DFT results

According to r²SCAN, ZnO:F (P63mc, [F] = 1.2×10²¹ cm⁻³, 2.78% of O sites) (neutral dopants in a periodic supercell, undoped r2SCAN lattice parameters, without SOC) (remark: not checked against measurements) has a band velocity at the Fermi surface normalized to the undoped band's (corrected for the dopant array's band folding) of 0.99, a spectral weight retained by the unfolded band at EF of 98 %, a proportion of the band's wavefunction weight on F sites at E = EF of 0.9 % and a replaced-atom character of the undoped band at the Fermi surface of 1.6 %.

According to LAK on r²SCAN geometries, GaN:Be (P6_3mc, N_Be = 6.1×10²⁰ cm⁻³, substitutional on 1.39% of the Ga sublattice) (neutral dopants in a periodic supercell, undoped r2SCAN lattice parameters, without SOC) (remark: not checked against measurements) has a band velocity at the Fermi surface normalized to the undoped band's (corrected for the dopant array's band folding) of 0.98, a spectral weight retained by the unfolded band at EF of 80 %, a proportion of the band's wavefunction weight on Be sites at E = EF of 0.5 % and a replaced-atom character of the undoped band at the Fermi surface of 0.3 %.

According to HSE06 on r²SCAN geometries, GaN:Si (P63mc, [Si] = 1.2×10²¹ cm⁻³, 2.78% of N sites) (neutral dopants in a periodic supercell, undoped r2SCAN lattice parameters, without SOC) (remark: not checked against measurements) has a band velocity relative to the undoped band's (corrected for the array's band folding, valence band, at the level that one hole per dopant would reach) of 0.96, a spectral weight remaining in the unfolded VB where the Fermi level would lie for one hole per dopant of 70 %, a share of the band on Si (valence band, at the level that one hole per dopant would reach) of 0.3 % and a share of the band on the replaced atom before doping (valence band, at the level that one hole per dopant would reach) of 2.1 %.

According to TASK on r²SCAN geometries, SnO₂ (tetragonal, P42/mnm) with 1.56% Cl occupancy of the O site (8.6×10²⁰ cm⁻³) (neutral dopants in a periodic supercell, undoped r2SCAN lattice parameters, C2v site symmetry, without SOC) (remark: not checked against measurements; another form is close in energy, and other methods may prefer it) has a band velocity at the Fermi surface normalized to the undoped band's (corrected for the dopant array's band folding) of 0.99, a spectral weight retained by the unfolded band at EF of 97 %, a proportion of the band's wavefunction weight on Cl sites at E = EF of 1.1 % and a replaced-atom character of the undoped band at the Fermi surface of 0.7 %.

At the HSE06 on r²SCAN geometries level, ZnO:F (P6_3mc, N_F = 8.8×10²⁰ cm⁻³, substitutional on 2.08% of the O sublattice) (neutral dopants in a periodic supercell, undoped r2SCAN lattice parameters, without SOC) (remark: not checked against measurements) shows a band velocity at the Fermi surface normalized to the undoped band's (corrected for the dopant array's band folding) of 1.01, a spectral weight retained by the unfolded band at EF of 99 %, a proportion of the band's wavefunction weight on F sites at E = EF of 0.7 % and a replaced-atom character of the undoped band at the Fermi surface of 1.1 %.

At the r²SCAN level, ZnO:I (P63mc, [I] = 2.6×10²¹ cm⁻³, 6.25% of O sites) (neutral dopants in a periodic supercell, undoped r2SCAN lattice parameters, without SOC) (remark: not checked against measurements) shows a band velocity at the Fermi surface normalized to the undoped band's (corrected for the dopant array's band folding) of 0.97, a spectral weight retained by the unfolded band at EF of 71 %, a proportion of the band's wavefunction weight on I sites at E = EF of 1.8 % and a replaced-atom character of the undoped band at the Fermi surface of 3.7 %.

At the LAK on r²SCAN geometries level, ZnO:Sc (P63mc, [Sc] = 2.6×10²¹ cm⁻³, 6.25% of Zn sites) (neutral dopants in a periodic supercell, undoped r2SCAN lattice parameters, without SOC) (remark: not checked against measurements) shows a band velocity at the Fermi surface normalized to the undoped band's (corrected for the dopant array's band folding) of 0.99, a spectral weight retained by the unfolded band at EF of 96 %, a proportion of the band's wavefunction weight on Sc sites at E = EF of 2.5 % and a replaced-atom character of the undoped band at the Fermi surface of 2.7 %.

According to HSE06 on r²SCAN geometries, 3C-SiC (F-43m) with N on 3.7% of the C sites (1.8×10²¹ cm⁻³) (periodic array of neutral dopants, at the undoped r2SCAN lattice, no spin-orbit coupling) (remark: not checked against measurements) has a band velocity at the Fermi surface normalized to the undoped band's (corrected for the dopant array's band folding) of 1.01, a spectral weight retained by the unfolded band at EF of 95 %, a proportion of the band's wavefunction weight on N sites at E = EF of 2.8 % and a replaced-atom character of the undoped band at the Fermi surface of 1.2 %.

According to HSE06 on r²SCAN geometries, heavily bromine-doped β-Ga₂O₃ (C2/m) with dopants occupying 2.78% of the oxygen sites (1.6×10²¹ atoms/cm³) (periodic array of neutral dopants, site beside 3 Ga (1 of them tetrahedral), at the undoped r2SCAN lattice, no spin-orbit coupling) (remark: not checked against measurements; forms that distort the whole host were lower) has a band velocity at the Fermi surface normalized to the undoped band's (corrected for the dopant array's band folding) of 1.03, a spectral weight retained by the unfolded band at EF of 93 %, a proportion of the band's wavefunction weight on Br sites at E = EF of 1.5 % and a replaced-atom character of the undoped band at the Fermi surface of 1.5 %.

According to TASK on r²SCAN geometries, heavily fluorine-doped β-Ga₂O₃ (C2/m) with dopants occupying 5.56% of the oxygen sites (3.2×10²¹ atoms/cm³) (neutral dopant in a periodic supercell, site coordinated by 3 Ga (1 tetrahedral), undoped r2SCAN lattice parameters, Cs site symmetry, without SOC) (remark: not checked against measurements; another form is close in energy, and other methods may prefer it) has a band velocity at the Fermi surface normalized to the undoped band's (corrected for the dopant array's band folding) of 0.99, a spectral weight retained by the unfolded band at EF of 94 %, a proportion of the band's wavefunction weight on F sites at E = EF of 3.0 % and a replaced-atom character of the undoped band at the Fermi surface of 3.0 %.

At the HSE06 on r²SCAN geometries level, GaN:Ge (P63mc, [Ge] = 2.7×10²¹ cm⁻³, 6.25% of Ga sites) (neutral dopants in a periodic supercell, undoped r2SCAN lattice parameters, without SOC) (remark: not checked against measurements) shows a band velocity at the Fermi surface normalized to the undoped band's (corrected for the dopant array's band folding) of 1.05, a spectral weight retained by the unfolded band at EF of 90 %, a proportion of the band's wavefunction weight on Ge sites at E = EF of 8.7 % and a replaced-atom character of the undoped band at the Fermi surface of 2.1 %.

According to r²SCAN, 3C-SiC (F-43m) at a substitutional Bi doping level of 4.5×10²⁰/cm³ (0.926% of Si sites) (neutral dopants in a periodic supercell, undoped r2SCAN lattice parameters, without SOC) (remark: not checked against measurements) has a band velocity at the Fermi surface normalized to the undoped band's (corrected for the dopant array's band folding) of 0.99, a spectral weight retained by the unfolded band at EF of 99 %, a proportion of the band's wavefunction weight on Bi sites at E = EF of 1.9 % and a replaced-atom character of the undoped band at the Fermi surface of 0.6 %.